Computed values

Within HSEsol, Sr₃Ga₂O₆ (R3c, no. 161) is found to have a magnetization M of 0.00 μB per atom. Y₃Sc₅O₁₂ (Ia3̄d, no. 230) was studied in r2SCAN, where its G equals 66 GPa and its E equals 171 GPa. Within r2SCAN, Y₃MnCo₈ (R3m, no. 160) is found to have a volume of 14.7 Å^3/atom. Within r2SCAN, Mn₅Os₃ (Cmmm, no. 65) is found to have a volume of 13.5 Å^3/atom.